r2SCAN gives a Zn atom (bonded to 4 O; 3.69 Å from the defect) at an O vacancy (charge 0; the missing O was bonded to 4 Zn; nearest metals Zn at 1.5 Å, Zn at 1.5 Å, Zn at 1.8 Å, Ga at 2.9 Å and Zn at 3.0 Å) in amorphous Ga-Zn oxide (Ga:Zn = 1:2) (remark: such values missed their lab check; a learned potential made the glass; the sign means little, as η is near 1) a ⁶⁷Zn C_Q of 22.3 MHz and a ηQ of 0.95.
scalar-relativistic CCSD(T) gives a single gas-phase pair of neutral C and Ar atoms (lowest-energy state found, with respect to the isolated atoms) (remark: not checked against measurements) an interaction energy at a separation of 2.4 Å of 0.100 eV.
r²SCAN ΔSCF on r²SCAN+rVV10 geometries predicts that a Ti atom (in C6H18N3Ti; bonded to 3 N, and to 2 O of the surface) of the adsorbed product of the step O-H* + Ti(NMe2)4 → O-Ti(NMe2)3* + HNMe2 on amorphous InGaZnO4 with 6.9 OH per nm² (coverage 0.86 per nm²) (remark: not checked against measurements; one small patch, and a learned potential made the glass; the surface is metastable, as it has a lower form; the product may have lower forms; less sure for a transition metal in a compound) has a core-level Ti 2p3/2 binding-energy shift (relative to Ti bonded to 4 N in gaseous Ti(NMe2)4) of 0.46 eV, an initial-state part of the Ti 2p3/2 shift (relative to Ti bonded to 4 N in gaseous Ti(NMe2)4) of 1.35 eV and a final-state (screening) part of the Ti 2p3/2 shift (relative to Ti bonded to 4 N in gaseous Ti(NMe2)4) of -0.89 eV.
optB88-vdW//rev-vdW-DF2 gives CHOH* → HCO* + H* on the Si-terminated CoSi2(111) surface (remark: the same calculation in rev-vdW-DF2 missed its lab check) an activation energy (Ea) relative to the adsorbed reactant state of 0.65 eV.
HSE06 gives a Pt_In center in ZB indium phosphide (charge state -1) (remark: rough, as its electronic state depends on the k-points) a Pt–P distance to the 4 nearest P neighbors of 2.36 Å.
HSE06-D3(BJ)//r²SCAN+rVV10 predicts that the reaction N-H* + HfCl4 → N-HfCl3* + HCl at a full inhibitor layer of benzotriazole (bound by benzotriazole + NH2* → C6H4N3* + NH3; 3.4 per nm²) on a-Si3N4 with 4.3 NH2/nm² and 4.3 NH/nm² (simulation cell cross-section 1.16 nm²) (remark: not checked against measurements; from a constrained structure, not a true saddle; its edge-sharing tetrahedra may be unusually reactive; one patch of a glass that a learned potential made; the slab has a lower form) has an ETS − E(separated reactants) of 1.28 eV, an activation barrier relative to the adsorbed state of 2.05 eV and an inhibitor-induced shift in transition-state energy (inhibited minus uninhibited surface, each at its best site) of 2.78 eV.
scalar-relativistic LDA predicts that an isolated pair of neutral Sc and Bi atoms (lowest electronic state found, head-on collision, by centre-of-mass energy) (remark: not checked against measurements; lacks spin-orbit coupling, which matters here) has a classical turning point at 1 eV of 1.971 Å, a classical turning point at 3 eV of 1.891 Å, a classical turning point at 10 eV of 1.713 Å, a classical turning point at 30 eV of 1.473 Å and a classical turning point at 100 eV of 1.171 Å.
PBEsol gives 2D GeS (monolayer, SnS prototype) (+4% uniaxial armchair strain, no in-plane Poisson relaxation, optimization started from the polar phase) (remark: not checked against measurements) a vacuum-aligned VBM (upper-side vacuum) of -4.876 eV and an energy of the conduction band bottom with the top-side vacuum level set to zero of -3.419 eV.
PBEsol (partly with r²SCAN force constants) + T-matrix and Boltzmann transport predicts that a Te_C center in C (carbon) (Fd-3m, No. 227) (q = -1, S = 1/2, Te relaxed off-site, no electron-phonon scattering, defect density 1e20 cm⁻³) (remark: the same calculation in r2SCAN missed its lab check on dopants that give free carriers; leaves out scattering by the defect's spin or reorientation; from a small supercell, whose images affect the defect strongly) has a lattice thermal conductivity at 300 K with defect scattering from the mass difference only of 521 W/(m·K) and a lattice thermal conductivity at 300 K with defect scattering from force-constant changes only of 622 W/(m·K).
HSE06 gives N occupying the oxygen site in amorphous 1:2:1 In-Ga-Zn oxide (site: O, original coordination: 3 Ga (1.82, 1.85, 2.09 Å), Fermi level: CBM, reference states: ½N2 and ½O2) (remark: a learned potential made the glass; not checked against measurements, and a related check on crystals missed; one site in one model) a defect formation energy, q = -1 of 3.45 eV.
RPBE//rev-vdW-DF2 predicts that C2H6* → C2H5* + H* on Mo(110) (remark: the reactant is unbound in this method, so this means little) has an activation energy (Ea) relative to the adsorbed reactant state of 0.91 eV.
ωB97M-V//ωB97X-D3(BJ) gives the gas-phase electron–MoOF collision process yielding the MoF⁺ fragment ion, a neutral O atom and 2 free electrons (remark: not checked against measurements; unsure, as CCSD(T) disagrees) a 0 K thermochemical threshold energy of 14.18 eV.
r²SCAN ΔSCF on r²SCAN+rVV10 geometries predicts that an S atom (bonded to H and C, and to Al of the surface) of intact adsorbed MeSH on bare α-Al2O3(0001) (coverage 0.73 per nm²) (remark: not checked against measurements) has a core-level S 2p3/2 binding-energy shift (relative to S bonded to H and C in gaseous MeSH) of 0.70 eV, an initial-state part of the S 2p3/2 shift (relative to S bonded to H and C in gaseous MeSH) of 1.87 eV and a final-state (screening) part of the S 2p3/2 shift (relative to S bonded to H and C in gaseous MeSH) of -1.17 eV.
r²SCAN+rVV10 predicts that an F atom (in F3Si; bonded to Si, and to Hf of the surface) of reacted SiF4 (split into F3Si (on Hf and O) and F (on Hf)) on bare monoclinic HfO2(-111) (coverage 0.76 per nm²) (remark: other products may be lower) has a bond length d(F-Si) of 1.61 Å, a distance from adsorbate F to the bonded surface Hf atom of 2.43 Å and a Δz above the uppermost heavy atom of the adsorbate-free surface of 1.0 Å.
HSE06-D3(BJ)//r²SCAN+rVV10 predicts that the reaction Ru(chd)(CO)3 → Ru(chd)(CO)2* + CO (Ru(chd)(CO)3 = tricarbonyl(1,3-cyclohexadiene)ruthenium) at a full inhibitor layer of trimethoxy(propyl)silane (bound by Si(nPr)(OMe)3 + H* → SiC5H13O2* + CH4O; 2.8 per nm²), less one molecule per cell, on amorphous SiO2 with 4.1 OH per nm² (1.45 nm² cell) (remark: not checked against measurements; one patch of a glass that a learned potential made; the separated products may be too high; the slab has a lower form) has a net reaction energy with reactants and products at infinite separation of 0.87 eV.
LAK predicts that La on Hf's site in a stack of monoclinic HfO2(001) between Ti3AlC(001) electrodes (8.3 Å from the electrode's outer plane at interface 2, in the monoclinic HfO2, at a site bonded to 7 O, 7.5×10¹³ per cm²) (remark: one site in one model) has a charge state of the defect when the electrode sets the Fermi level of -1 e, a defect-to-electrode electron transfer (Bader charge analysis) of -0.21 and an atoms-in-molecules (AIM) net charge on the lanthanum atom of 2.17 e.
B2GP-PLYP-D3(BJ)//ωB97X-D3(BJ) predicts that the gas-phase reaction e + Rh(NH2)2 → NH2⁺ + Rh(NH2) + 2e (remark: not checked against measurements) has a 0 K thermochemical threshold energy of 14.01 eV.
r²SCAN+rVV10 gives platinum cluster containing 6 atoms, supported on tungsten(110) (unreacted with the surface) (remark: this method missed its lab check) an energy of the heaped or upright form less the flat-lying form of 2.45 eV.
r²SCAN+rVV10 gives a free-standing (110) film of 6 cation layers cut from tetragonal (P42/nmc) ZrO2 (indexed on a 3.6 × 3.6 × 5.2 Å cell, with 1 × (O replaced by 2 Cl) on each face per 26 Å² cell) (remark: the same calculation in HSE06 missed its lab check; it may have no barrier to the lower form; only metastable; the k-mesh can miss a band edge) an E_vac − E_VBM(bulk) on the side with the higher vacuum level of 9.02 eV and an IE from the bulk valence band edge (lower-E_vac face) of 9.00 eV.
PBE0-D3(BJ)//ωB97X-D3(BJ) gives the gas-phase DEA channel W(CO)2(PH3) + e⁻ → W(CO)2⁻ + PH3 (remark: not checked against measurements) a 0 K thermochemical threshold energy of 0.48 eV.
PBEsol gives the step along [1-11] on the (110) surface of MoSi2 (molybdenum disilicide) (C11b structure, unreconstructed, one layer high, from the vicinal (3 2 -1) surface with terraces 9.8 Å wide, second lowest-energy edge termination in PBEsol at midway chemical potentials, whose least coordinated atom is Si with 5 neighbours, with 1 more Si atom per period than the crystal and its terraces would have) (remark: such dipoles came out smaller than the few measured ones) a step-induced dipole moment μ per edge repeat (μ > 0 lowers the work function) of -0.578 D.
harmonic transition-state theory on RPBE//rev-vdW-DF2 gives the reaction SiH2OCH3* → SiHOCH3* + H* on Si-terminated NbSi2(10-12) (remark: the surface itself rearranges) a log10 of the rate constant of the forward reaction in s⁻¹ at 200 °C of 9.8, a log10 of the rate constant of the forward reaction in s⁻¹ at 300 °C of 10.5, a log10 of the rate constant of the forward reaction in s⁻¹ at 400 °C of 10.9 and a log10 of the reverse rate coefficient in s⁻¹ per surface site at 300 °C, for unit coverages of the reacting species of 6.7.
PBEsol on HSE06 geometries predicts that a Ti_i center in diamond cubic silicon (Fd-3m, No. 227) (charge +2, spin 1, about C3v symmetry, nucleus: Si with 4 Si at 2.35 to 2.36 Å, 4.51 Å from the atom with the most spin, mean of 6 alike) has a spin-up minus spin-down electron count in the atom's Voronoi cell of 0.007 electrons.
r2SCAN predicts that the P42/mnm phase of SnO2 containing 1.1×10²¹ silicon atoms per cm³ in place of 4.17% of its tin atoms (periodic charge-neutral doping, pristine r2SCAN lattice constants) (remark: not checked against measurements) has an average linear lattice strain if the cell were allowed to relax of -0.525 %, a c-axis strain εc for an unconstrained cell of -0.670 %, an in-plane lattice strain (⊥ c) on relaxing the cell of -0.453 %, a fractional lattice constant change divided by dopant number density of -4.57 Å³ and a calculated shift in band-gap energy when only the dopants' lattice strain is included of 0.189 eV.
transition-state theory on rev-vdW-DF2//r²SCAN+rVV10 gives the reaction Hf(NMe2)4 → C8H23HfN4* + H* (by C-H scission; Hf(NMe2)4 = tetrakis(dimethylamido)hafnium) at a full inhibitor layer of trimethylamine (bound by NMe3 → C3H8N* + ½ H2; 3.2 per nm²), less one molecule per cell, on bare Ru(0001) slab (in-plane cell area 1.57 nm², pressure of the gas 10 Pa) (remark: not checked against measurements; with estimated vibrations) an Arrhenius activation energy Ea with the adsorbed state as initial state, T = 250 °C of 0.58 eV, a log10 of the first-order rate constant for reaction of the adsorbed species, in s⁻¹, at 250 °C of 3.0, a log10 kr (reverse reaction, kr in s⁻¹) at 250 °C of 6.7 and a lg of the reactive collision probability at the surface at 250 °C of -8.8.
HSE06 (partly with r²SCAN force constants) + T-matrix and Boltzmann transport predicts that a Se_O center in cubic indium oxide (electrically neutral, 1x10^20 defects/cc) (remark: the same calculation in r2SCAN missed its lab check) has a ⟨τph-def⁻¹⟩ at 0.5 THz of 0.050 ns⁻¹, a ⟨τph-def⁻¹⟩ at 1 THz of 0.88 ns⁻¹, a ⟨τph-def⁻¹⟩ at 1.5 THz of 6.8 ns⁻¹, a ⟨τph-def⁻¹⟩ at 2 THz of 58 ns⁻¹, a ⟨τph-def⁻¹⟩ at 3 THz of 100 ns⁻¹ and a ⟨τph-def⁻¹⟩ at 4 THz of 88 ns⁻¹.
r2SCAN gives an O atom (bonded to 4 In; 3.94 Å from the defect) at interstitial H (charge +1; as a hydroxyl; nearest metals Zn at 2.4 Å, Zn at 2.5 Å, In at 2.6 Å, In at 2.7 Å and In at 2.9 Å) in amorphous In-Zn mixed oxide with a molar In-to-Zn ratio of 2:1 (remark: such values missed their lab check; a learned potential made the glass) a nuclear quadrupole coupling constant C_Q of ¹⁷O of 1.54 MHz and a ηQ of 0.67.
r2SCAN predicts that a Nb_Zn center in B4 zinc oxide (charge state +3) has an on-site IFC of Nb (softest axis) of 37.4 eV/Å², an on-site force constant of Nb along the intermediate principal axis of 43.2 eV/Å² and a Nb self-force constant along the stiffest principal axis of 43.2 eV/Å².
RPBE on PBEsol geometries gives interstitial He at the 1/2⟨110⟩ 60° dislocation in Ir (iridium) (Fm-3m, No. 225) (Burgers vector b = 1/2⟨110⟩, ξ = ⟨110⟩, glide on (111), linear defect density of 1 per 8.1 Å) (remark: the same calculation in r2SCAN missed its lab check in other metals) an Eb to the dislocation, positive if attractive of 2.88 eV.
r²SCAN+rVV10 gives MoO2Cl2 adsorbed on a full inhibitor layer of ethanol (bound by EtOH + OH* → C2H5O* + H2O; 4.7 per nm²) on amorphous Ta2O5 surface with an OH density of 4.7 nm⁻² (simulation cell cross-section 1.27 nm²) (remark: one patch of a glass that a learned potential made; the slab has a lower form) a closest Cl···Ta contact, Cl of the molecule to Ta of the surface of 2.64 Å, a shortest Mo–O distance between the molecule and an inhibitor (Mo in the molecule, O in the inhibitor) of 2.07 Å, a Δz of the precursor's Mo from the undisturbed layer's top heavy atom, positive above it of -0.6 Å and a total Bader charge of the adsorbed molecule of -0.13 e.
PBEsol on rescaled r²SCAN geometries (VASP) gives Mg on Al's site at the intrinsic stacking fault on (111) in Al (aluminum) (Fm-3m, No. 225) (relative to the bulk site) (remark: not checked against measurements) a site energy ΔE in a hexagonal (ABA) stacking environment, 1.2 Å from the central plane of the planar defect of -0.022 eV and an E_site at d = 3.5 Å from the fault center (cubic layer) of -0.016 eV.
ωB97M-V//ωB97X-D3(BJ) predicts that the reactant complex of the gas-phase protolysis CuCl + HN(CH3)2 → Cu(N(CH3)2) + HCl (singlet spin state) (remark: not checked against measurements) has an enthalpy at 298 K with respect to the infinitely separated reactants of -167.1 kJ/mol.